{"compound": "HgCdZn2Te2Se2", "space_group": "C2", "method": "HSE", "ΔH_mix relative to Zn2CdHgSe4 (I-42m) and Zn2CdHgTe4 (I-42m) [meV atom⁻¹]": 9.210}